Simulation summary

1. dimerized Si(100) (2×1) fully covered by OH/H pairs, one per dimer, with the OH groups in line along one side of the row, S atom (in F4S, which has no bond to the surface; bonded to 4 F) of reacted SF6 (split into F4S (with no bond to the surface) and 2 × F (on Si)), coverage 0.85 per nm²: r2SCAN ΔSCF on r2SCAN+rVV10 geometries (remark: its lab check passed, but had no case like this; other products may be lower; less sure, as electrons probably drifted into a level that the hole pulls down; a charge-transfer final state, so the main line may lie higher) S 2p3/2 core ionization energy (relative to the vacuum level of the surface with no adsorbate, calibrated using one experimental peak) 173.66 eV
2. amorphous phase of In-Ga-Zn-O with 2:1:2 cation stoichiometry, O atom (bonded to 1 In and 3 Zn; 3.73 Å from the defect) at an O vacancy holding two H (charge +2; as one H on metal and a hydroxyl; the missing O was bonded to 2 In and 2 Zn; nearest metals In at 2.2 Å, In at 2.6 Å, Zn at 2.7 Å, Zn at 3.0 Å and In at 3.8 Å): HSE06 on r2SCAN geometries (remark: such values missed their lab check; a learned potential made the glass; the structure isn't a minimum in HSE06; the sign means little, as η is near 1) ¹⁷O quadrupolar coupling constant C_Q -1.90 MHz
3. beta-silicon nitride, S_N defect, on the N site with 3 Si neighbours at a mean 1.73 Å, net spin 0 μB at charge +1 and 1 μB at charge 0: r2SCAN (remark: one charge is never the lowest (negative U); one vibration describes it poorly; from an extrapolated curve; such values missed their lab check) Huang–Rhys factor on the q = 0 potential energy surface, starting from the q = +1 structure 53
4. B4 zinc oxide, Ge_Zn defect, charge +2, no free-carrier scattering, 1e20 defects/cm³: PBEsol (partly with r2SCAN force constants) + T-matrix and Boltzmann transport (remark: the same calculation in r2SCAN missed its lab check on dopants that give free carriers) average phonon-defect relaxation rate 1/τ at 1.5 THz, mass mismatch only 0.014 ns⁻¹, average phonon-defect relaxation rate 1/τ at 2 THz, mass mismatch only 0.056 ns⁻¹, average phonon-defect relaxation rate 1/τ at 3 THz, mass mismatch only 0.75 ns⁻¹, average phonon-defect relaxation rate 1/τ at 4 THz, mass mismatch only 0.85 ns⁻¹
5. clean (100)-oriented TiN surface, reaction [C6H5S]* + Ru(EtCp)2 → EtCp* + [C6H5S]Ru(EtCp) (Ru(EtCp)2 = bis(ethylcyclopentadienyl)ruthenium) at a full inhibitor layer of benzenethiol (bound by PhSH → C6H5S* + ½ H2; 2.8 per nm²), less one molecule per cell,, 1.78 nm² cell: rev-vdW-DF2//r2SCAN+rVV10 (remark: not checked against measurements) E(separated products) − E(separated reactants) 2.84 eV
6. pair of neutral P and Br atoms in vacuum, lowest electronic state found: scalar-relativistic r2SCAN energy of the highest occupied orbital at an internuclear distance of 0.2 Å -4.62 eV, energy of the highest occupied orbital at an internuclear distance of 0.25 Å -4.11 eV, energy of the highest occupied orbital at an internuclear distance of 0.3 Å -3.76 eV, energy of the highest occupied orbital at an internuclear distance of 0.35 Å -4.32 eV, energy of the highest occupied orbital at an internuclear distance of 0.4 Å -4.12 eV, energy of the highest occupied orbital at an internuclear distance of 0.45 Å -3.90 eV
7. the gas-phase reaction WCl4 + SiH4 → WHCl3 + SiH3Cl: ωB97M(2)//PBE0-D3(BJ) (remark: not checked against measurements; oxidative addition wasn't searched) enthalpy of activation, ΔH‡, at T = 298 K for a single step, with separated reactants as the zero of enthalpy 76.3 kJ/mol
8. [In(H2O)6]³⁺(aq) + C2H6O7P2²⁻(aq) ⇌ [In(C2H6O7P2)(H2O)4]⁺(aq) + 2 H2O, ligand, in any protonation state: 1-hydroxyethane-1,1-diphosphonate: PBE0-D3(BJ)/SMD//B3LYP-D4 with no outer waters (remark: the same calculation in ωB97M-V/SMD missed its lab check; the method's mean absolute error on like measurements is 8.8 log units) log10 of the complex formation constant at 25 °C 22.7
9. an extra W atom in amorphous Ti35Al15N50, relaxed from the largest voids, mean over sites: PBEsol on r2SCAN geometries (remark: the same calculation in r2SCAN missed its lab check; a learned potential made the glass; other atoms move most in some hops; single hops understate the barrier to diffusion) minimum single-hop barrier 2.31 eV, E_sol(TS) of the lowest-barrier hop, ref. bulk W 3.46 eV
10. rutile TiO2 supercell (16 formula units) with 1 Al and 1 V substituting for Ti atoms, lowest arrangement found, stress-free, space group Cm, the ideal rutile cell's axes a ≤ b, single domain at 0 K and fixed strain: PBEsol (remark: the same calculation in r2SCAN+rVV10 missed its lab check; the cell is polar, so this may be a frozen ferroelectric's response; undoped rutile TiO2 comes out much too soft) ΔD/(ε0 ΔE) along c between E = ±1 MV/cm 220, P_ind (1 MV/cm, c axis, stiffer polarity) 17.80 μC/cm2, energy-storage density W at E = 1 MV/cm (E ∥ c, stiffer polarity) 7.21 J/cm³, field-induced polarisation along c at 1 MV/cm, softer sense 20.97 μC/cm2, dielectric energy storage density at 1 MV/cm along the more polarizable of the +c and −c directions 8.74 J/cm³
11. AlN(10-10) (clean surface), surface N atom (bonded to 2 Al, and to Mo of the adsorbate; 0.1 Å above the adsorbate-free surface's top heavy atom) beside the adsorbed product of the step MoO2Cl2 → MoO2Cl* + Cl*, coverage 1.08 per nm²: HSE06 ΔSCF on r2SCAN+rVV10 geometries (remark: its lab check passed, but had no case like this; the product may have lower forms) N 1s core ionization energy (relative to the vacuum level of the surface with no adsorbate, calibrated using one experimental peak) 401.79 eV, EB(N 1s) − EB(substrate N 1s) 0.67 eV
12. tungsten (W) (space group Im-3m), freestanding 0.48 nm thick membrane with (100) surface orientation, made, 3 atomic layers: r2SCAN (remark: this method missed its lab check on elements' work functions; magnetic here, unlike the bulk, perhaps spuriously) work function Φ 4.07 eV
13. gaseous GaH2(tBu): PBE0-D3(BJ) Ga-H bond length (central atom to ligand) 1.563 angstrom, Ga-C bond length (central atom to ligand) 1.985 angstrom, IAO partial charge of the central Ga atom 0.57 e, Bader partial charge on the Ga centre 1.20 e
14. amorphous In-Ga-Zn oxide (In:Ga:Zn = 1:3:6), H atom (neighbours Zn at 1.64 Å (which has 4 O), Zn at 1.69 Å (3 O); nearest O at 2.72 and 2.73 Å) at interstitial H (charge -1; as H on metal; nearest metals Zn at 1.6 Å, Zn at 1.7 Å, Zn at 2.7 Å, Zn at 3.0 Å and Zn at 3.0 Å): r2SCAN (remark: such values missed their lab check, which had only other elements; a learned potential made the glass; usually not the lowest form at this charge; the sign means little, as η is near 1) nuclear quadrupole coupling constant C_Q of ²H 0.047 MHz, quadrupole asymmetry parameter η 0.92
15. IGZO (InGaZnO4) (space group P2/m), N_i defect, Ga and Zn ordered in rows, charge +2, spin 1/2, about Cs symmetry, nucleus: In with 6 O at 2.09 to 2.43 Å and 1 N at 2.20 Å, 2.2 Å from the atom with the most spin: r2SCAN on HSE06 geometries (remark: the isotropic part lacks core polarization) isotropic hyperfine coupling constant a_iso for ¹¹⁵In -57.7 MHz, axial hyperfine parameter b for indium-115 (with A∥ = a + 2b) -3.87 MHz
16. single Li impurity atom in fluorosilicate glass (FSG) (SiOF) with 7% F, charge +1, mean over cells: RPA on r2SCAN's orbitals (remark: not checked against measurements; the glass is a bond-switching model; from 1 of 3 cells) change from r2SCAN in the barrier to migrate 10 Å from the lowest site -0.02 eV
17. 4H-silicon carbide, Al_C defect, in its lowest form at each charge: r2SCAN (remark: the same atoms are lower as another defect; not checked against measurements) relaxation volume in charge state -1 with the Fermi level at the valence band maximum 20.1 Å3, relaxation volume ΔV_rel of the -1 charge state, Fermi energy at the conduction band edge 19.7 Å3, dΔE_f/dε for (001) in-plane biaxial strain (positive in tension), q = -1, εF = 0 at the VBM -473 meV/%, slope of defect formation energy vs. tensile strain, uniaxial stress along [100], charge -1, Fermi level at the valence band edge -189 meV/%
18. gas-phase reaction GeI4 + HF → GeFI3 + HI: r2SCAN-D4//PBE0-D3(BJ) ΔH_298K for the reaction 15.7 kJ/mol
19. reaction AlH3Cl* + Cu* → AlH2Cl* + CuH* on Cu(111): RPBE//rev-vdW-DF2 (remark: this method puts whole depositions too far uphill) ΔE of reaction with adsorbates at infinite separation 0.20 eV
20. amorphous-phase In2O3, In atom (bonded to 5 O and 1 H; to 6 O without the defect; 2.17 Å from the defect) at an O vacancy holding one H (charge +1; as H on metal; the missing O was bonded to 4 In; nearest metals In at 2.2 Å, In at 2.2 Å, In at 2.4 Å, In at 2.6 Å and In at 3.6 Å): r2SCAN (remark: not checked against measurements; a learned potential made the glass; includes a lasting rearrangement of the glass; without the cell's charged background, about 0.2 eV higher per unit of positive charge; with the core hole its sign may differ) initial-state contribution to the In 1s binding energy shift from the average over In atoms in the defect-free film 0.58 eV, initial-state chemical shift of the In 1s XPS binding energy from the same atom's defect-free value 0.53 eV
21. gas-phase reaction Co(guan)3 → Co(guan)2 + guan, guan: N,N'-diisopropyl-2-dimethylamidoguanidinato: a collision-limit estimate on r2SCAN-D4//PBE0-D3(BJ) (remark: not checked against measurements; the functionals disagree widely; a ground state's spin is unsure) log10 of the upper limit to the high-pressure-limit rate constant (s⁻¹) at 200 °C 7.2, log10 of the upper limit to the high-pressure-limit rate constant (s⁻¹) at 300 °C 10.1, log10 of the upper limit to the high-pressure-limit rate constant (s⁻¹) at 400 °C 12.0
22. gas-phase reaction Ge(NMe2)2 → Ge(NMe2) + NMe2: a collision-limit estimate on PBE0-D3(BJ) (remark: not checked against measurements) log10 of the upper limit to the high-pressure-limit rate constant (s⁻¹) at 200 °C -10.4, log10 of the upper limit to the high-pressure-limit rate constant (s⁻¹) at 300 °C -5.2, log10 of the upper limit to the high-pressure-limit rate constant (s⁻¹) at 400 °C -1.6
23. cleavage of the Si–Si bond in the Si cluster model Si(OH)2F-SiH3 by aqueous OH⁻, 3 further explicit waters, etchant at 1 mol/L, associative path: ωB97M-V/C-PCM//B3LYP-D4 (remark: this method missed its lab check) complexation free energy at 25 °C (reactant complex minus separated reactants) -26.1 kJ/mol, Gibbs free energy of the first transition state (Si-O bond formation) relative to the separated reactants at 25 °C 12.7 kJ/mol, Gibbs free energy of the first intermediate (adduct) relative to the separated reactants at 25 °C -29.3 kJ/mol, G(TS2) − G(separated reactants) for the Si–Si bond-breaking step at 25 °C -9.4 kJ/mol, free energy of intermediate 2, with the bond cleaved and a new group on the centre, relative to the isolated reactants at 25 °C -37.1 kJ/mol, Gibbs free energy of TS3 (H transfer) relative to the separated reactants at 25 °C -33.7 kJ/mol
24. interstitially dissolved F in the subsurface region of NiAl(110) terminated by Al and Ni, 1.4 F atoms/nm², most stable site 2.15 to 4.3 Å deep: RPBE on rescaled rev-vdW-DF2 geometries (remark: the same calculation in rev-vdW-DF2 missed its lab check on pure metals) formation energy of absorbed fluorine from HF(g) with ½ H2(g) as byproduct (negative means exothermic) 2.83 eV
25. regular O atom near the interface of amorphous SiO2 on β-Ga2O3(-201), 1.2 Å into the β-Ga2O3 from interface 2, total charge +1, reaction: O-H → H on another O, sought towards the channel's middle: HSE06 (remark: one path at one site in one model; not checked against measurements) Ea (forward) 0.88 eV, ETS − EFS 1.14 eV, total-energy change from initial to final state -0.26 eV
26. the aqueous cleavage of the Ga-P bond of Ga(OH)2(H2O)-PH2 (a cluster model of GaP) by OH⁻, 3 further explicit waters, etchant at 1 mol/L, hydrolysis: r2SCAN-D4/SMD//B3LYP-D4 (remark: this method missed its lab check; the change with temperature is unreliable; the metal has fewer neighbors than in many solids, so may react far more easily than its film; the metal may hold too few waters; ωB97M-V's barriers on metals are below measured ones) common logarithm of the transition-state theory (TST) rate per bond per second in 1 molar etchant at 80 °C 0.0
27. gas-phase reaction SiH3(OEt) → SiH2 + EtOH: ωB97M-V//PBE0-D3(BJ) (remark: not checked against measurements) ΔH_298K for the reaction 309.7 kJ/mol, Gibbs free energy change of the reaction at 298 K and 1 bar 264 kJ/mol, Gibbs free energy change of the reaction at 500 K and 1 bar 232 kJ/mol, Gibbs free energy change of the reaction at 700 K and 1 bar 200 kJ/mol
28. Al(CH3)BrCl adsorbed on Al-terminated Al3Ta(110): detailed balance with unit sticking on rev-vdW-DF2 (remark: this method missed its lab check on binding energies) log10 of the thermal desorption rate constant k_des in s⁻¹ at 200 °C -3.6, log10 of the thermal desorption rate constant k_des in s⁻¹ at 300 °C 0.0, log10 of the thermal desorption rate constant k_des in s⁻¹ at 400 °C 2.5
29. clean Ru(0001), MoO2Cl2 adsorbed on a full inhibitor layer of acetic acid (bound by AcOH → C2H3O2* + ½ H2; 7.6 per nm²), less one molecule per cell,, 1.57 nm² cell: transition-state theory on optB88-vdW//r2SCAN+rVV10 (remark: not checked against measurements; the adsorbed precursor is ionized, so this holds only at about one per cell; with estimated vibrations) activation energy of non-dissociative desorption at 400 °C (Arrhenius) 0.62 eV, log10[k_des,mol (s⁻¹)] at 250 °C 10.4, log10[k_des,mol (s⁻¹)] at 400 °C 11.8, log10[k_des,mol (s⁻¹)] at 550 °C 12.6
30. amorphous In-Zn-O with In:Zn = 2:1, H on metal at an O vacancy holding one H (charge +1): HSE06 on r2SCAN geometries (remark: such values missed their lab check, which had only other elements; a learned potential made the glass; some sites include a lasting rearrangement of the glass) mean magnitude of the ²H quadrupolar coupling constant C_Q over 6 sites 0.062 MHz, ²H nuclear quadrupole coupling constant C_Q (absolute value, minimum over 6 sites) 0.049 MHz, magnitude of the ²H NQCC C_Q, highest of 6 sites 0.069 MHz, spread (1 s.d.) in the absolute value of the nuclear quadrupole coupling constant C_Q of ²H among 6 sites 0.007 MHz
31. amorphous Ga-Zn-O with Ga:Zn = 1:5, O atom (neighbours Ga at 1.87 Å (which has 3 O), Zn at 1.92 Å (4 O), Zn at 2.06 Å (4 O), Zn at 2.19 Å (4 O); 2.81 Å from the defect) at an O vacancy (charge +1; the missing O was bonded to 2 Ga and 1 Zn; nearest metals Ga at 1.6 Å, Zn at 2.0 Å, Ga at 2.9 Å, Zn at 3.0 Å and Ga at 3.4 Å): r2SCAN (remark: not checked against measurements; a learned potential made the glass; this form is never the stable one in HSE06) one-third of the trace of the ¹⁷O hyperfine tensor -58.5 MHz, smallest-magnitude principal value of the ¹⁷O hyperfine tensor -45.4 MHz, principal ¹⁷O HFCC (middle in magnitude) -45.7 MHz, ¹⁷O HFC tensor principal value of greatest magnitude -84.5 MHz
32. MoO3/Mo(321): RPBE//rev-vdW-DF2 (remark: the same calculation in rev-vdW-DF2 missed its lab check) chemisorption or physisorption energy (negative if bound) -5.88 eV, E_form (ref. Mo(s), H2O(g), H2(g)) -3.34 eV